Relaxed structures from a DFT study of Nb on Al's site in GaAlSb2 (P-4m2)

They can include metastable forms and reference structures, such as a clean host or a free molecule. Learned potentials proposed many of the starting structures, and made any amorphous part.

A periodic cell (Al23Ga24NbSb48, atomic moments summing to 1.4 μB), relaxed in r2SCAN+rVV10:
96
Lattice="8.6766 0 -12.2576 4.3383 13.0149 -6.1288 8.6766 4.3383 12.2576" pbc="T T T"
Al 10.846 6.513 -15.323
Al 10.852 10.847 -15.319
Sb 10.848 8.679 -13.779
Sb 10.844 13.016 -13.777
Sb 15.184 12.955 -13.728
Ga 8.679 8.677 -12.257
Ga 13.015 8.677 -12.253
Ga 8.677 13.013 -12.255
Ga 12.997 13.005 -12.228
Sb 8.617 2.171 -10.782
Sb 8.68 6.512 -10.732
Sb 13.018 6.51 -10.732
Sb 8.677 10.844 -10.733
Sb 13.014 10.835 -10.717
Sb 17.354 15.186 -10.728
Nb 10.845 2.177 -9.184
Al 6.512 6.51 -9.19
Al 10.848 6.535 -9.192
Al 6.507 10.845 -9.194
Al 10.843 10.844 -9.19
Al 15.186 10.847 -9.181
Sb 6.509 8.679 -7.651
Sb 6.507 13.015 -7.657
Sb 10.861 13.013 -7.66
Sb 6.507 4.341 -7.649
Sb 10.846 4.407 -7.595
Sb 10.849 8.689 -7.637
Sb 15.188 8.677 -7.644
Sb 15.191 13.019 -7.648
Ga 4.342 4.338 -6.125
Ga 8.658 4.354 -6.098
Ga 13.035 4.355 -6.102
Ga 4.342 8.674 -6.128
Ga 8.676 8.679 -6.125
Ga 13.021 8.681 -6.121
Ga 8.69 12.999 -6.15
Ga 13.022 13.018 -6.126
Ga 17.359 13.014 -6.126
Sb 4.343 2.169 -4.606
Sb 8.677 2.172 -4.595
Sb 4.339 6.507 -4.603
Sb 8.679 6.525 -4.589
Sb 13.02 6.521 -4.587
Sb 4.34 10.841 -4.606
Sb 8.681 10.845 -4.602
Sb 17.353 10.848 -4.603
Sb 13.012 10.852 -4.605
Sb 13.03 15.185 -4.601
Sb 17.36 15.181 -4.601
Al 2.174 2.17 -3.066
Al 6.507 2.171 -3.062
Al 10.849 2.173 -3.058
Al 6.506 6.514 -3.061
Al 10.848 6.513 -3.051
Al 15.191 6.516 -3.057
Al 6.509 10.823 -3.065
Al 10.848 10.85 -3.058
Al 15.181 10.858 -3.069
Al 10.87 15.187 -3.053
Al 15.195 15.188 -3.058
Sb 2.173 4.343 -1.53
Sb 6.526 4.345 -1.531
Sb 10.849 4.341 -1.517
Sb 15.17 4.336 -1.535
Sb 6.51 8.669 -1.511
Sb 10.847 8.683 -1.516
Sb 15.174 8.69 -1.53
Sb 10.85 13.015 -1.515
Sb 15.186 13.019 -1.522
Ga 8.683 4.339 0.009
Ga 13.015 4.335 0.007
Ga 4.354 4.358 -0.023
Ga 8.681 8.676 0.01
Ga 13.015 8.678 0.009
Ga 17.347 8.699 -0.022
Ga 8.693 13.003 0.028
Ga 13.019 13.011 0.004
Sb 4.4 2.171 1.479
Sb 8.673 6.507 1.531
Sb 12.999 6.506 1.525
Sb 8.684 10.835 1.545
Sb 13.019 10.846 1.53
Sb 13.013 15.179 1.525
Al 6.506 6.511 3.07
Al 10.838 6.509 3.072
Al 15.161 6.509 3.069
Al 10.855 10.841 3.077
Al 10.845 15.178 3.063
Sb 6.515 4.344 4.613
Sb 10.845 4.341 4.61
Sb 10.848 8.674 4.615
Sb 10.849 13.014 4.608
Ga 8.68 4.336 6.137
Ga 8.679 8.677 6.137
Ga 13.001 17.335 6.106
Sb 8.679 6.508 7.656

A periodic cell (Al23Ga24NbSb48, charge +1, atomic moments summing to 0.7 μB), relaxed in r2SCAN+rVV10:
96
Lattice="8.6766 0 -12.2576 4.3383 13.0149 -6.1288 8.6766 4.3383 12.2576" pbc="T T T"
Sb 10.848 8.679 -13.781
Sb 10.837 13.009 -13.78
Sb 15.186 12.985 -13.71
Ga 8.68 8.683 -12.264
Ga 13.013 8.685 -12.26
Ga 12.971 13.013 -12.219
Sb 8.66 2.175 -10.796
Sb 8.677 6.519 -10.73
Sb 13.028 6.514 -10.737
Sb 8.678 10.845 -10.74
Sb 13.016 10.838 -10.72
Sb 17.357 15.19 -10.713
Al 6.503 2.168 -9.174
Nb 10.849 2.172 -9.179
Al 10.852 6.527 -9.21
Al 10.839 10.832 -9.198
Al 15.184 10.85 -9.179
Sb 6.502 4.347 -7.66
Sb 6.507 8.681 -7.653
Sb 6.504 13.007 -7.673
Sb 10.861 13.005 -7.664
Sb 10.85 4.378 -7.581
Sb 10.849 8.672 -7.637
Sb 15.189 8.679 -7.645
Sb 15.185 13.019 -7.645
Ga 8.68 12.968 -6.172
Ga 4.337 4.338 -6.128
Ga 8.631 4.347 -6.093
Ga 13.065 4.352 -6.088
Ga 4.342 8.671 -6.131
Ga 8.672 8.67 -6.131
Ga 13.024 8.68 -6.125
Ga 13.018 13.018 -6.124
Ga 17.354 13.016 -6.126
Sb 4.337 2.17 -4.61
Sb 8.67 2.173 -4.586
Sb 4.338 6.507 -4.608
Sb 8.682 6.519 -4.59
Sb 13.013 6.524 -4.587
Sb 4.328 10.838 -4.604
Sb 8.685 10.838 -4.606
Sb 13.014 10.85 -4.608
Sb 17.348 10.847 -4.612
Sb 12.998 15.185 -4.601
Sb 17.344 15.183 -4.605
Al 6.493 2.172 -3.06
Al 10.845 2.174 -3.05
Al 6.502 6.526 -3.068
Al 15.192 6.513 -3.061
Al 6.507 10.838 -3.085
Al 10.852 10.843 -3.063
Al 15.185 10.859 -3.071
Al 19.518 10.861 -3.078
Al 15.175 15.187 -3.06
Al 19.511 15.182 -3.064
Al 10.846 6.51 -3.046
Al 10.843 15.186 -3.04
Sb 2.169 4.348 -1.547
Sb 10.844 4.341 -1.513
Sb 15.168 4.337 -1.534
Sb 6.525 4.353 -1.535
Sb 6.513 8.69 -1.513
Sb 10.849 8.683 -1.515
Sb 15.174 8.688 -1.534
Sb 10.852 13.009 -1.521
Sb 15.185 13.019 -1.524
Ga 8.678 4.34 0.011
Ga 13.014 4.335 0.007
Ga 4.343 4.382 -0.043
Ga 8.684 8.678 0.008
Ga 13.019 8.678 0.006
Ga 17.352 8.727 -0.037
Ga 8.721 13.011 0.046
Ga 13.023 13.012 0.001
Sb 4.356 2.168 1.454
Sb 8.686 6.509 1.527
Sb 13.026 6.507 1.523
Sb 8.679 10.835 1.544
Sb 13.013 10.846 1.523
Sb 13.013 15.182 1.516
Al 15.183 15.174 3.05
Al 6.519 6.519 3.065
Al 10.855 6.512 3.07
Al 10.855 10.851 3.075
Al 15.18 10.856 3.061
Al 10.858 15.177 3.068
Sb 10.845 4.341 4.602
Sb 6.518 4.351 4.604
Sb 10.85 8.68 4.606
Sb 10.846 13.017 4.613
Ga 8.686 4.337 6.131
Ga 13.006 4.339 6.13
Ga 8.683 8.676 6.131
Ga 13.006 17.312 6.093
Sb 8.673 6.507 7.649
Al 10.844 6.507 9.183

A periodic cell (Al11Ga12NbSb24, charge +2), relaxed in HSE06:
48
Lattice="-4.3383 -8.6766 -6.1288 4.3383 -8.6766 6.1288 -8.6766 4.3383 6.1288" pbc="T T T"
Al -6.543 -6.512 -3.031
Nb -2.177 -6.486 -3.013
Sb -2.171 -13.015 -1.525
Sb -6.52 -8.687 -1.539
Sb -2.176 -8.708 -1.516
Sb -6.519 -4.324 -1.536
Sb -2.16 -4.267 -1.496
Ga -4.406 -8.677 0.037
Ga -8.695 -4.406 -0.035
Ga -4.392 -4.342 0.033
Sb -0.002 -15.184 1.531
Sb -4.331 -10.857 1.522
Sb -0.012 -10.836 1.535
Sb -8.654 -6.528 1.521
Sb -4.326 -6.509 1.533
Sb 0 -6.503 1.548
Sb -8.711 -2.176 1.519
Sb -4.358 -2.165 1.529
Sb -0.02 -2.154 1.542
Al -6.508 -10.845 3.045
Al -10.832 -6.537 3.013
Al -2.179 -10.829 3.07
Al -6.498 -6.513 3.064
Al -2.17 -6.505 3.08
Al -6.509 -2.182 3.101
Al -2.191 -2.184 3.076
Sb -6.509 -13.01 4.575
Sb -6.51 -8.689 4.579
Sb -2.164 -8.678 4.607
Sb 2.154 -8.668 4.611
Sb -6.495 -4.357 4.598
Sb -2.17 -4.343 4.599
Sb -6.496 0.005 4.588
Ga -0.009 -8.677 6.14
Ga -8.663 -8.615 6.097
Ga -4.352 -8.619 6.092
Ga -4.328 -4.334 6.126
Ga -0.006 -4.332 6.122
Ga -4.34 -0.019 6.129
Ga -8.664 4.288 6.087
Ga -8.624 -4.322 6.154
Ga -8.609 0 6.162
Sb -4.307 -6.501 7.649
Sb 0.01 -6.5 7.635
Sb -4.339 -2.176 7.652
Al -6.488 -6.461 9.139
Al -2.145 -6.509 9.187
Al -6.492 -2.166 9.189

A periodic cell (Al11Ga12NbSb24, charge +1, net moment 1 μB), relaxed in HSE06:
48
Lattice="-4.3383 -8.6766 -6.1288 4.3383 -8.6766 6.1288 -8.6766 4.3383 6.1288" pbc="T T T"
Al -6.503 -6.515 -3.061
Nb -2.149 -6.494 -3.021
Sb -6.506 -4.34 -1.551
Sb -2.161 -13.002 -1.538
Sb -6.509 -8.676 -1.535
Sb -2.168 -8.722 -1.471
Sb -2.168 -4.271 -1.462
Ga -4.331 -13.006 -0.01
Ga -4.38 -8.686 0.037
Ga -8.68 -4.384 -0.044
Ga -4.38 -4.324 0.03
Sb 0.013 -15.177 1.49
Sb -4.337 -10.861 1.536
Sb 0.005 -10.846 1.535
Sb -8.662 -6.517 1.509
Sb -4.332 -6.502 1.527
Sb 0.017 -6.499 1.532
Sb -8.677 -2.175 1.457
Sb -4.362 -2.156 1.541
Sb -0.012 -2.145 1.547
Al -10.83 -6.51 3.028
Al -6.513 -10.852 3.057
Al -2.167 -10.837 3.065
Al -6.503 -6.505 3.056
Al -2.157 -6.496 3.057
Al -6.528 -2.172 3.087
Al -2.185 -2.173 3.077
Sb -6.511 -13.024 4.576
Sb -6.507 -8.678 4.572
Sb -2.152 -8.666 4.581
Sb 2.164 -8.678 4.594
Sb -6.501 -4.347 4.595
Sb -2.165 -4.342 4.596
Sb -6.51 0.007 4.589
Ga -0.001 -8.679 6.128
Ga -8.663 -8.634 6.098
Ga -4.332 -8.641 6.08
Ga -4.331 -4.34 6.122
Ga -4.342 -0.011 6.12
Ga -8.637 -4.337 6.156
Ga -8.633 0.022 6.162
Sb -4.31 -6.515 7.639
Sb 0.021 -6.503 7.632
Sb -4.335 -2.174 7.642
Al -6.483 -6.493 9.155
Al -2.144 -6.512 9.176
Al -6.49 -2.163 9.189
Ga -4.333 -4.369 12.226

A periodic cell (Al11Ga12NbSb24, net moment 2 μB), relaxed in HSE06:
48
Lattice="-4.3383 -8.6766 -6.1288 4.3383 -8.6766 6.1288 -8.6766 4.3383 6.1288" pbc="T T T"
Al -6.52 -6.512 -3.077
Nb -2.169 -6.498 -3.03
Sb -2.176 -13.015 -1.544
Sb -6.504 -8.669 -1.529
Sb -2.173 -8.741 -1.471
Sb -6.503 -4.347 -1.544
Sb -2.164 -4.262 -1.464
Ga -4.358 -8.694 0.035
Ga 0.012 -8.694 0.023
Ga -8.669 -4.351 -0.021
Ga -4.356 -4.317 0.026
Ga 0.02 -4.308 0.028
Sb -0.038 -15.192 1.488
Sb -4.353 -10.864 1.547
Sb 0.001 -10.864 1.535
Sb -8.668 -6.508 1.518
Sb -4.338 -6.502 1.528
Sb 0.009 -6.502 1.518
Sb -8.637 -2.169 1.485
Sb -4.335 -2.156 1.549
Sb 0.009 -2.143 1.542
Al -6.524 -10.854 3.073
Al -2.171 -10.845 3.068
Al -10.834 -6.51 3.057
Al -6.506 -6.505 3.066
Al -2.158 -6.493 3.053
Al 2.167 -6.507 3.061
Al -6.506 -2.164 3.074
Al -2.159 -2.162 3.076
Sb -6.514 -13.023 4.595
Sb -6.512 -8.678 4.59
Sb -2.156 -8.662 4.578
Sb 2.157 -8.678 4.585
Sb -6.511 -4.338 4.599
Sb -2.17 -4.336 4.597
Sb -6.514 0.005 4.6
Ga -8.686 -8.668 6.108
Ga -4.326 -8.669 6.1
Ga -0.003 -8.68 6.131
Ga -4.34 -4.34 6.127
Ga -0.001 -4.338 6.127
Ga -4.34 0.001 6.124
Sb -4.336 -6.516 7.642
Sb -0.014 -6.508 7.648
Sb -4.344 -2.169 7.647
Al -6.502 -6.501 9.18
Al -2.176 -6.509 9.19
Ga -4.352 -4.353 12.233

A periodic cell (Al11Ga12NbSb24, charge -1, net moment 3 μB), relaxed in HSE06:
48
Lattice="-4.3383 -8.6766 -6.1288 4.3383 -8.6766 6.1288 -8.6766 4.3383 6.1288" pbc="T T T"
Al -6.594 -6.516 -3.064
Sb -2.191 -12.997 -1.559
Sb -6.491 -8.669 -1.513
Sb -2.13 -8.648 -1.508
Sb -6.495 -4.352 -1.537
Sb -2.142 -4.364 -1.51
Ga -0.038 -13.004 -0.023
Ga -8.675 -8.669 0.004
Ga -4.3 -8.686 0.006
Ga -0.001 -8.702 0.027
Ga -8.644 -4.329 0.01
Ga -4.307 -4.314 -0.001
Ga -0.009 -4.298 0.025
Sb -0.203 -15.183 1.449
Sb -4.356 -10.855 1.544
Sb -0.005 -10.876 1.542
Sb -8.657 -6.507 1.537
Sb -4.332 -6.497 1.519
Sb 0.02 -6.5 1.513
Sb -8.552 -2.174 1.539
Sb -4.279 -2.158 1.546
Sb 0.045 -2.128 1.542
Nb -10.918 -2.168 2.926
Al -2.15 -6.494 3.043
Al -6.52 -10.856 3.083
Al -2.178 -10.856 3.071
Al 2.149 -10.891 3.085
Al -10.821 -6.461 3.09
Al -6.487 -6.509 3.078
Al 2.162 -6.506 3.068
Al -6.433 -2.159 3.082
Al -2.119 -2.149 3.075
Sb -6.507 -13.019 4.622
Sb -6.509 -8.684 4.613
Sb -2.156 -8.662 4.573
Sb 2.148 -8.694 4.569
Sb -6.508 -4.336 4.606
Sb -2.17 -4.333 4.593
Sb -6.517 0.005 4.614
Ga -4.309 -8.702 6.127
Ga -0.002 -8.68 6.134
Ga 4.304 -8.681 6.106
Ga -4.342 -4.35 6.135
Ga -0.007 -4.336 6.133
Sb -4.368 -6.526 7.654
Sb -0.074 -6.508 7.654
Sb -4.343 -2.17 7.654
Al -2.217 -6.507 9.208

A periodic cell (Al11Ga12NbSb24, charge -2, net moment 2 μB), relaxed in HSE06:
48
Lattice="-4.3383 -8.6766 -6.1288 4.3383 -8.6766 6.1288 -8.6766 4.3383 6.1288" pbc="T T T"
Nb -2.388 -6.493 -3.17
Al -6.572 -6.516 -3.058
Sb -2.195 -12.98 -1.58
Sb -6.465 -8.665 -1.502
Sb -2.102 -8.624 -1.53
Sb -6.477 -4.353 -1.533
Sb -2.102 -4.363 -1.522
Ga -4.328 -13.015 0.015
Ga -8.658 -8.658 0.005
Ga -4.251 -8.688 0.026
Ga 0.002 -8.713 0.036
Ga -8.625 -4.284 0.038
Ga -4.269 -4.323 0.001
Ga 0.006 -4.283 0.04
Sb -0.25 -15.191 1.367
Sb -0.004 -10.896 1.542
Sb -8.668 -6.496 1.54
Sb -4.335 -6.493 1.544
Sb 0.027 -6.498 1.512
Sb -4.35 -10.861 1.561
Sb -8.695 -2.177 1.642
Sb -4.313 -2.161 1.554
Sb 0.028 -2.108 1.553
Al -2.138 -6.493 3.046
Al -6.52 -10.858 3.079
Al -2.161 -10.868 3.072
Al 2.154 -10.905 3.07
Al -6.495 -6.506 3.078
Al 2.168 -6.504 3.064
Al -10.829 -6.438 3.085
Al -6.484 -2.157 3.072
Al -2.139 -2.139 3.078
Sb 2.147 -8.708 4.545
Sb -6.484 -13.022 4.606
Sb -6.491 -8.682 4.598
Sb -2.149 -8.669 4.559
Sb -6.505 -4.332 4.605
Sb -2.157 -4.33 4.594
Sb -6.507 0.005 4.613
Ga -8.7 -8.658 6.073
Ga 0.006 -8.686 6.127
Ga -4.334 -4.361 6.133
Ga -4.293 -8.756 6.151
Sb -4.368 -6.538 7.649
Sb -4.337 -2.172 7.645
Sb -0.064 -6.518 7.663
Al -2.219 -6.508 9.203
Ga -4.357 -4.36 12.197

A periodic cell (Al11Ga12NbSb24, charge -4), relaxed in HSE06 with forces of up to 0.15 eV/Å left:
48
Lattice="-4.3383 -8.6766 -6.1288 4.3383 -8.6766 6.1288 -8.6766 4.3383 6.1288" pbc="T T T"
Nb -3.102 -6.509 -3.724
Al -2.334 -10.97 -2.998
Al -5.385 -6.524 -2.403
Sb -2.389 -8.572 -1.805
Sb -2.339 -4.447 -1.816
Sb -6.46 -4.297 -1.459
Sb -2.018 -13.06 -1.416
Sb -6.542 -8.713 -1.408
Ga -0.223 -8.633 -0.195
Ga -0.208 -4.377 -0.181
Ga -4.297 -8.802 0.04
Ga -8.672 -4.263 -0.038
Ga -4.248 -4.203 0.003
Ga -12.001 -4.24 0.805
Sb -0.926 -15.194 0.92
Sb -0.039 -10.78 1.393
Sb -4.381 -6.485 1.442
Sb -0.054 -6.506 1.429
Sb -0.085 -2.243 1.444
Sb -8.814 -6.462 1.525
Sb -8.991 -2.138 1.536
Sb -4.345 -10.959 1.561
Sb -4.391 -2.071 1.558
Al -6.685 -2.137 2.948
Al -2.123 -10.881 3.043
Al -6.561 -6.467 2.984
Al -2.212 -6.497 3.01
Al -6.549 -10.856 3.059
Al 2.036 -10.73 3.099
Al 2.044 -6.521 3.145
Al -2.195 -2.13 3.082
Sb -6.503 -13.066 4.531
Sb -2.072 -8.673 4.546
Sb -6.458 -8.63 4.512
Sb -6.597 -4.295 4.531
Sb -6.611 0.005 4.541
Sb -2.184 -4.338 4.593
Sb 2.35 -8.658 4.703
Ga -4.259 -8.729 6.041
Ga 0.101 -8.57 6.111
Ga 0.051 -4.475 6.129
Ga -4.4 -4.343 6.094
Ga -4.452 0.018 6.148
Ga -7.644 -8.793 6.915
Sb -4.451 -6.536 7.622
Sb -4.449 -2.175 7.669
Sb 0.131 -6.533 7.816
Al -2.199 -6.526 9.068

A periodic cell (Al11Ga12NbSb24, charge -3, net moment 1 μB), relaxed in HSE06 with forces of up to 0.12 eV/Å left:
48
Lattice="-4.3383 -8.6766 -6.1288 4.3383 -8.6766 6.1288 -8.6766 4.3383 6.1288" pbc="T T T"
Nb -3.045 -6.502 -3.696
Al -2.325 -10.955 -3
Al -6.384 -6.535 -2.931
Sb -2.331 -8.566 -1.781
Sb -2.286 -4.45 -1.79
Sb -6.426 -4.312 -1.494
Sb -1.97 -13.041 -1.423
Sb -6.536 -8.715 -1.428
Ga -0.181 -8.619 -0.166
Ga -0.169 -4.382 -0.154
Ga -4.232 -13.064 -0.023
Ga -4.278 -8.716 0.02
Ga -8.627 -4.257 -0.049
Ga -4.226 -4.3 -0.004
Sb -0.836 -15.204 0.821
Ga -11.942 -4.273 0.876
Sb -0.027 -10.778 1.399
Sb -4.337 -10.891 1.547
Sb -8.805 -6.453 1.52
Sb -4.378 -6.492 1.517
Sb -0.034 -6.501 1.458
Sb -0.086 -2.245 1.457
Sb -8.971 -2.143 1.531
Sb -4.396 -2.138 1.539
Al -2.114 -10.857 3.042
Al -6.583 -6.466 3.022
Al -2.181 -6.494 3.043
Al -6.678 -2.151 2.964
Al -6.535 -10.842 3.069
Al 2.041 -10.742 3.099
Al -2.203 -2.163 3.087
Al 2.055 -6.522 3.167
Sb -6.442 -8.631 4.541
Sb -6.484 -13.031 4.569
Sb -2.041 -8.667 4.574
Sb -6.573 -4.293 4.556
Sb -2.167 -4.347 4.632
Sb -6.583 -0.015 4.566
Sb 2.392 -8.678 4.701
Ga -4.234 -8.726 6.054
Ga 0.156 -8.648 6.102
Ga -4.384 -4.34 6.132
Ga -4.426 0.006 6.164
Ga -7.592 -8.77 6.952
Sb -4.43 -6.544 7.638
Sb 0.023 -6.523 7.742
Sb -4.434 -2.172 7.696
Al -2.229 -6.514 9.163

A periodic cell (Al11Ga12NbSb24, charge -1, net moment 3 μB), relaxed in HSE06:
48
Lattice="-4.3383 -8.6766 -6.1288 4.3383 -8.6766 6.1288 -8.6766 4.3383 6.1288" pbc="T T T"
Al -6.524 -6.515 -3.075
Nb -2.198 -6.486 -3.035
Sb -2.172 -13.006 -1.547
Sb -6.489 -8.664 -1.515
Sb -2.164 -8.711 -1.51
Sb -6.489 -4.351 -1.546
Sb -2.153 -4.269 -1.492
Ga -4.332 -13.013 0.004
Ga -8.676 -8.669 -0.008
Ga -4.314 -8.698 0.038
Ga -0.012 -8.712 0.018
Ga -8.651 -4.319 -0.015
Ga -4.326 -4.313 0.024
Ga 0.002 -4.299 0.027
Sb -0.049 -15.201 1.505
Sb 0.004 -10.876 1.535
Sb -8.677 -6.501 1.514
Sb -4.344 -6.496 1.537
Sb 0.011 -6.504 1.511
Sb -8.67 -2.173 1.532
Sb 0.007 -2.139 1.547
Sb -4.353 -10.868 1.56
Sb -4.345 -2.154 1.561
Al -2.153 -6.487 3.046
Al -6.528 -10.858 3.075
Al -2.16 -10.856 3.067
Al -10.837 -6.5 3.063
Al -6.514 -6.501 3.064
Al 2.162 -6.503 3.063
Al -6.519 -2.16 3.078
Al -2.161 -2.149 3.079
Sb -6.509 -13.027 4.593
Sb -6.51 -8.675 4.583
Sb -2.149 -8.661 4.559
Sb 2.162 -8.681 4.58
Sb -6.517 -4.337 4.602
Sb -2.166 -4.331 4.596
Sb -6.52 0.009 4.603
Ga -8.681 -8.693 6.112
Ga -4.311 -8.71 6.101
Ga -0.001 -8.686 6.125
Ga -4.343 -4.348 6.126
Sb -4.343 -6.529 7.632
Sb -0.02 -6.515 7.649
Sb -4.346 -2.17 7.644
Al -6.502 -6.503 9.181
Al -2.188 -6.509 9.186
Ga -4.348 -4.342 12.237

A periodic cell (Al11Ga12NbSb24, charge +2), relaxed in DD-RSH-CAM:
48
Lattice="-4.3383 -8.6766 -6.1288 4.3383 -8.6766 6.1288 -8.6766 4.3383 6.1288" pbc="T T T"
Al -6.545 -6.511 -3.03
Nb -2.179 -6.484 -3.009
Sb -2.171 -13.017 -1.531
Sb -6.519 -8.687 -1.545
Sb -2.176 -8.71 -1.528
Sb -6.518 -4.323 -1.542
Sb -2.158 -4.262 -1.505
Ga -4.403 -8.676 0.035
Ga -8.694 -4.402 -0.034
Ga -4.389 -4.343 0.031
Sb -0.003 -15.185 1.542
Sb -4.331 -10.857 1.528
Sb -0.013 -10.837 1.542
Sb -8.653 -6.526 1.526
Sb -4.325 -6.509 1.539
Sb -8.714 -2.177 1.532
Sb -4.358 -2.166 1.534
Sb -0.021 -2.152 1.55
Sb -0.001 -6.503 1.553
Al -6.507 -10.845 3.045
Al -10.831 -6.54 3.012
Al -2.18 -10.828 3.07
Al -6.497 -6.514 3.064
Al -2.17 -6.505 3.08
Al -6.508 -2.183 3.101
Al -2.192 -2.184 3.075
Sb -6.508 -13.009 4.569
Sb -6.51 -8.69 4.574
Sb -2.165 -8.678 4.601
Sb 2.154 -8.667 4.606
Sb -6.498 -4.358 4.592
Sb -2.17 -4.343 4.593
Sb -6.497 0.006 4.581
Ga -0.009 -8.678 6.14
Ga -8.662 -8.618 6.099
Ga -4.352 -8.624 6.094
Ga -4.329 -4.335 6.125
Ga -0.006 -4.332 6.122
Ga -4.339 -0.019 6.129
Ga -8.662 4.291 6.089
Ga -8.628 -4.323 6.154
Ga -8.61 0.001 6.161
Sb 0.01 -6.501 7.64
Sb -4.306 -6.503 7.654
Sb -4.339 -2.177 7.658
Al -6.488 -6.457 9.137
Al -2.144 -6.508 9.187
Al -6.493 -2.166 9.187

A periodic cell (Al11Ga12NbSb24, charge +1, net moment 1 μB), relaxed in DD-RSH-CAM:
48
Lattice="-4.3383 -8.6766 -6.1288 4.3383 -8.6766 6.1288 -8.6766 4.3383 6.1288" pbc="T T T"
Al -6.504 -6.515 -3.062
Nb -2.148 -6.493 -3.016
Sb -6.505 -4.34 -1.558
Sb -2.161 -13.003 -1.545
Sb -6.509 -8.676 -1.542
Sb -2.163 -8.725 -1.48
Sb -2.173 -4.267 -1.47
Ga -4.331 -13.006 -0.01
Ga -4.379 -8.685 0.034
Ga -8.678 -4.384 -0.045
Ga -4.381 -4.324 0.03
Sb 0.014 -15.173 1.5
Sb -4.337 -10.86 1.541
Sb 0.006 -10.848 1.543
Sb -8.661 -6.517 1.515
Sb -4.33 -6.502 1.533
Sb 0.017 -6.499 1.536
Sb -8.678 -2.18 1.466
Sb -4.363 -2.156 1.547
Sb -0.015 -2.145 1.554
Al -10.83 -6.513 3.026
Al -6.512 -10.852 3.057
Al -2.167 -10.837 3.065
Al -6.502 -6.506 3.056
Al -2.156 -6.497 3.057
Al -6.528 -2.171 3.087
Al -2.188 -2.174 3.078
Sb -6.512 -13.024 4.571
Sb -6.507 -8.678 4.567
Sb -2.152 -8.667 4.576
Sb 2.165 -8.675 4.59
Sb -6.502 -4.347 4.588
Sb -2.164 -4.342 4.591
Sb -6.51 0.008 4.582
Ga -0.001 -8.679 6.128
Ga -8.663 -8.635 6.099
Ga -4.333 -8.644 6.082
Ga -4.331 -4.341 6.121
Ga -4.343 -0.011 6.12
Ga -8.637 -4.339 6.156
Ga -8.634 0.022 6.16
Sb -4.309 -6.515 7.645
Sb 0.021 -6.503 7.638
Sb -4.335 -2.175 7.648
Al -6.482 -6.49 9.155
Al -2.144 -6.512 9.176
Al -6.49 -2.161 9.187
Ga -4.332 -4.367 12.228

A periodic cell (Al11Ga12NbSb24, net moment 2 μB), relaxed in DD-RSH-CAM:
48
Lattice="-4.3383 -8.6766 -6.1288 4.3383 -8.6766 6.1288 -8.6766 4.3383 6.1288" pbc="T T T"
Al -6.521 -6.512 -3.077
Nb -2.169 -6.498 -3.026
Sb -6.503 -4.347 -1.551
Sb -2.176 -13.017 -1.55
Sb -6.504 -8.668 -1.535
Sb -2.174 -8.744 -1.477
Sb -2.164 -4.259 -1.47
Ga -4.358 -8.694 0.035
Ga 0.012 -8.695 0.023
Ga -8.668 -4.351 -0.021
Ga -4.357 -4.317 0.026
Ga 0.021 -4.307 0.028
Sb -0.039 -15.192 1.495
Sb 0.001 -10.864 1.541
Sb -8.668 -6.508 1.523
Sb -4.337 -6.502 1.533
Sb 0.008 -6.502 1.523
Sb -8.636 -2.169 1.492
Sb 0.009 -2.142 1.549
Sb -4.354 -10.865 1.553
Sb -4.335 -2.156 1.556
Al -6.525 -10.854 3.074
Al -2.171 -10.844 3.068
Al -10.833 -6.512 3.056
Al -6.506 -6.505 3.065
Al -2.158 -6.493 3.052
Al 2.167 -6.507 3.06
Al -6.505 -2.165 3.074
Al -2.159 -2.162 3.077
Sb -6.514 -13.024 4.59
Sb -6.512 -8.677 4.584
Sb -2.156 -8.661 4.572
Sb 2.157 -8.676 4.579
Sb -6.511 -4.339 4.593
Sb -2.169 -4.336 4.591
Sb -6.513 0.005 4.593
Ga -8.686 -8.668 6.109
Ga -4.325 -8.67 6.1
Ga -0.003 -8.681 6.131
Ga -4.34 -4.34 6.127
Ga 0 -4.338 6.128
Ga -4.34 0 6.123
Sb -4.336 -6.516 7.647
Sb -0.015 -6.509 7.654
Sb -4.344 -2.169 7.653
Al -6.502 -6.499 9.179
Al -2.177 -6.509 9.19
Ga -4.352 -4.353 12.233

A periodic cell (Al11Ga12NbSb24, charge -2, net moment 2 μB), relaxed in DD-RSH-CAM:
48
Lattice="-4.3383 -8.6766 -6.1288 4.3383 -8.6766 6.1288 -8.6766 4.3383 6.1288" pbc="T T T"
Nb -2.399 -6.494 -3.181
Al -6.583 -6.515 -3.055
Sb -2.196 -12.982 -1.588
Sb -6.464 -8.665 -1.507
Sb -2.096 -8.625 -1.53
Sb -6.478 -4.351 -1.537
Sb -2.096 -4.363 -1.524
Ga -4.326 -13.016 0.017
Ga -8.657 -8.659 0.006
Ga -4.25 -8.687 0.024
Ga 0.01 -8.714 0.04
Ga -8.625 -4.287 0.039
Ga -4.268 -4.323 0
Ga 0.013 -4.282 0.044
Sb -0.27 -15.19 1.365
Sb -8.669 -6.497 1.547
Sb -4.335 -6.493 1.548
Sb 0.024 -6.498 1.518
Sb -4.352 -10.859 1.566
Sb -0.007 -10.896 1.552
Sb -8.688 -2.177 1.647
Sb -4.31 -2.162 1.558
Sb 0.028 -2.107 1.563
Al -2.14 -6.493 3.046
Al -6.521 -10.856 3.078
Al -2.165 -10.866 3.072
Al 2.153 -10.904 3.071
Al -6.495 -6.506 3.078
Al -10.828 -6.439 3.087
Al -6.478 -2.158 3.071
Al -2.139 -2.14 3.079
Sb 2.147 -8.706 4.537
Sb -6.481 -13.021 4.6
Sb -6.487 -8.682 4.593
Sb -2.149 -8.669 4.555
Sb -6.502 -4.332 4.599
Sb -2.155 -4.33 4.587
Sb -6.505 0.004 4.606
Ga -8.699 -8.655 6.071
Ga 0.008 -8.685 6.128
Ga -4.331 -4.362 6.133
Ga -4.291 -8.754 6.153
Sb -4.372 -6.538 7.655
Sb -0.072 -6.519 7.67
Sb -4.338 -2.173 7.65
Al -2.223 -6.508 9.203
Al -6.508 -2.165 9.19
Ga -4.356 -4.362 12.196
